* monoclinic HfO2 (P21/c), W on Hf's site next to Zr on Hf's site, charge +1, spin 1/2, about C1 symmetry: r²SCAN on HSE06 geometries summed spin population Σρ(Hf) 0.04 electrons, summed spin population Σρ(O) 0.21 electrons, summed spin population Σρ(W) 0.75 electrons, summed spin population Σρ(Zr) 0.00 electrons
* ZrHfO4 (Pc), substitutional La impurity at the Zr site neighboring a substitutional W impurity at the Hf site, polar orthorhombic phase, Hf and Zr in alternate (001) planes, charge 0, spin 1/2, about C1 symmetry: r²SCAN on HSE06 geometries summed spin population Σρ(Hf) 0.01 electrons, summed spin population Σρ(La) 0.00 electrons, summed spin population Σρ(O) 0.21 electrons, summed spin population Σρ(W) 0.73 electrons, summed spin population Σρ(Zr) 0.04 electrons